NbAl (C2/m) was studied in DFT-LDA, where its density of states within about 0.4 eV of the Fermi level equals 0.499 states/eV per atom. Within optB88-vdW, FeSn2 (P4/mmm) is found to have a density of states within about 0.4 eV of the Fermi level of 0.766 states/eV per atom, a spin polarisation near the Fermi level of -45.34 % and a largest spin moment on one atom of 1.870 μB. Experimentally, FeSn2 (tetragonal, I4/mcm) has an ordered moment of 1.6 μB (for Fe, neutron diffraction). Within r2SCAN meta-GGA, cubic AlBaO₆SrW (F4̄3m, no. 216) is found to have a density of states within about 0.4 eV of the Fermi level of 0.447 states/eV per atom, a highest zone-centre vibration of the computed cell of 814.2 cm⁻¹ and an energy of mixing from Ba2WAlO6 and Sr2WAlO6 in the Fm-3m structure of 9.112 meV/atom. AuCu4In3 (Pmm2) was studied in HISS+SOC, where its density of states within about 0.4 eV of the Fermi level equals 0.300 states/eV per atom. Within r2SCAN meta-GGA, orthorhombic AlTa₂Ti₃W₆ (Imm2, no. 44) is found to have a density of states within about 0.4 eV of the Fermi level of 0.888 states/eV per atom, a highest zone-centre vibration of the computed cell of 309.2 cm⁻¹ and an energy of mixing from TaW2Ti and AlW2Ti in the Imm2 structure of 28.96 meV/atom. Within PBEsol+SOC, cubic F₆TiZr (Fm3̄m, no. 225) (remark: not the ground state) is found to have a density of states within about 0.4 eV of the Fermi level of 0.442 states/eV per atom, a largest spin moment on one atom of 1.421 μB and a largest orbital moment on one atom, in size of 0.057 μB. Within DFT-LDA, monoclinic CaMo₂O₅ (P2₁/m, no. 11) (-1.5% isotropic strain within the (100) plane) is found to have a density of states within about 0.4 eV of the Fermi level of 0.432 states/eV per atom. tetragonal Fe₂Sb (P4/nmm, no. 129) was studied in HSE03, where its density of states within about 0.4 eV of the Fermi level equals 0.388 states/eV per atom, its spin polarisation near the Fermi level equals -30.91 % and its largest spin moment on one atom equals 3.146 μB. Within HSE06 hybrid DFT, hexagonal Ag₄HgSr (P6̄m2, no. 187) is found to have a density of states within about 0.4 eV of the Fermi level of 0.320 states/eV per atom and a highest zone-centre vibration of the computed cell of 178.5 cm⁻¹. hexagonal Au₃Ba₄Cu (P6̄m2, no. 187) was studied in HSE06 hybrid DFT, where its density of states within about 0.4 eV of the Fermi level equals 0.607 states/eV per atom, its highest zone-centre vibration of the computed cell equals 117.1 cm⁻¹ and its energy of mixing from BaCu and BaAu in the P63/mmc structure equals -15.55 meV/atom. Within rSCAN, tetragonal La₃Sb₄Sc₄Y (I4mm, no. 107) is found to have a density of states within about 0.4 eV of the Fermi level of 0.987 states/eV per atom. monoclinic tungsten dioxide (P2₁/c, no. 14) was studied in DFT (PBEsol), where its density of states within about 0.4 eV of the Fermi level equals 0.213 states/eV per atom. monoclinic NbO₇Sc₂Ti (Cm, no. 8) was studied in vdW-DF-cx, where its density of states within about 0.4 eV of the Fermi level equals 0.350 states/eV per atom. Ba4Co2Ag2CN (I4/mmm) was studied in DFT-LDA, where its density of states within about 0.4 eV of the Fermi level equals 0.579 states/eV per atom. Ba2Ag6AlGa3 (P-6m2) was studied in r2SCAN meta-GGA (remark: doubtful), where its density of states within about 0.4 eV of the Fermi level equals 0.494 states/eV per atom. Within r2SCAN+rVV10, orthorhombic Nb₃NiPd₂Ti₆ (Cmmm, no. 65) is found to have a density of states within about 0.4 eV of the Fermi level of 0.980 states/eV per atom and an energy of mixing from Ti2NbPd and Ti2NbNi in the P4/mmm structure of 9.663 meV/atom. orthorhombic PbPtSeTe (Amm2, no. 38) was studied in rev-vdW-DF2, where its density of states within about 0.4 eV of the Fermi level equals 0.539 states/eV per atom and its highest zone-centre vibration of the computed cell equals 199.2 cm⁻¹. orthorhombic AgAuBaMg₂ (Fmm2, no. 42) was studied in DFT-LDA, where its density of states within about 0.4 eV of the Fermi level equals 0.508 states/eV per atom. Within GAM, monoclinic GaNZr₂ (Cm, no. 8) is found to have a density of states within about 0.4 eV of the Fermi level of 0.383 states/eV per atom. Within HSE12s, Ta2NbRu3Ni3Cu3 (P-1) is found to have a density of states within about 0.4 eV of the Fermi level of 0.237 states/eV per atom and an energy of mixing from NbRuNiCu and TaRuNiCu in the Pmmm structure of 0.047 meV/atom. tetragonal PdPt₂Sn (P4/mmm, no. 123) was studied in HSE06 hybrid DFT, where its density of states within about 0.4 eV of the Fermi level equals 0.201 states/eV per atom. Within r2SCAN meta-GGA, monoclinic HfIn₂Pt₂ (C2/m, no. 12) is found to have a density of states within about 0.4 eV of the Fermi level of 0.315 states/eV per atom, a highest zone-centre vibration of the computed cell of 185.4 cm⁻¹ and an energy of mixing from Hf3Pt2 and In3Pt2 in the P-3m1 structure of -103.7 meV/atom. Within DFT (PBEsol), CaY2Pt3 (P4/mmm) is found to have a density of states within about 0.4 eV of the Fermi level of 0.460 states/eV per atom and a highest zone-centre vibration of the computed cell of 219.6 cm⁻¹. orthorhombic AgCuSi₂Sr (F222, no. 22) was studied in DFT-LDA, where its density of states within about 0.4 eV of the Fermi level equals 0.334 states/eV per atom.